DFT results

At the GGA-PBE level, the neutral point defect Li_{Al} in Li3GaAl2O6 (C2/m, monoclinic) (36-atom supercell, referenced to the pure elements) (remark: doubtful: it includes the strain energy of another functional's geometry) shows an E_f of 6.69 eV. According to rigid-ion Morse (force field), the (110) face of magnesium oxide (4.5 Å slab) has a surface energy per unit area of 2.06 J m-2. As measured, MgO (Fm-3m) has a surface energy of 1.2 J/m² (experimental).